Computed values

Compound & System & Method & Remark & ΔQ (+1/0) [amu^½ Å] & Largest atomic displacement between the +1 and 0 charge states [Å] \\
\hline
sinoite (disilicon dinitride oxide) & nickel substituting for silicon (Ni$_\text{Si}$), net spin 5 μB at charge +1 and 4 μB at charge 0 & r2SCAN & the spin is unsure; one charge would lose its carrier to a band & 1.04 & 0.09 \\
ZnO (zinc(II) oxide) & hydrogen–copper defect pair (H$_\text{i}$–Cu$_\text{Zn}$), net spin 1 μB at charge +1 and 0 μB at charge 0 & r2SCAN & - & 3.19 & 0.33 \\